DFT results

Crystal & System & Method & Remark & Formation energy [eV] \\
\hline
beta-lithium antimonide & neutral $\mathrm{V_{Li}}$ (next to 8 Li), 32-atom simulation cell, Li-rich chemical potentials & PW91 & doubtful & 0.9 \\